Calculated properties

[DFT-r2SCAN] orthorhombic Ga3Ir2La (130) [Cmcm]: surface energy = 1.23 J/m2
[DFT-r2SCAN] orthorhombic GeV2O6H2 [Pnma]: formation energy = -1.99 eV/atom
[HSE06+MBD-FI (on r²SCAN+U+rVV10's structures)] Co2ReO4(OH)3 [P-3], scheme: MBD-FI, parts: layers: exfoliation energy in HSE06+MBD-FI = 7.9 meV/Å²
[r²SCAN+rVV10, for its lowest face] trigonal Ni14Y21RbSi14Cl14 [P-3]: surface energy = 0.10 J/m², work function = 2.80 eV